DFT results

With HSE06, we obtain for O vacancy near the amorphous Al2O3/amorphous InGaZn4O7 interface (2.6 Å deep in the a-InGaZn4O7 layer measured from interface 2, bonded to 3 In) (remark: one site in one model; a metastable level; the glass itself may hold the carrier; not converged with the cell's size; a lower structure may be missing; this method missed its lab check) a thermodynamic charge-state transition energy (+2/+1) measured from the valence band top of amorphous InGaZn4O7 of 2.40 eV, a depth of the (+2/+1) defect level below the conduction band edge of amorphous InGaZn4O7 of 0.07 eV, a thermodynamic charge-state transition energy (+2/+1) measured from the valence band top of amorphous Al2O3 of 2.57 eV and a depth of the (+2/+1) defect level below the conduction band edge of amorphous Al2O3 of 2.86 eV.